Computed values

[r2SCAN meta-GGA] Be2C5Ti4 in R-3m: computed band gap = 0.00 eV
[r²SCAN+rVV10] Be2PoTe in R3m, temperature: 300: lattice thermal conductivity along c at 300 K by the Boltzmann equation in r2SCAN = 33.38 W/(m K)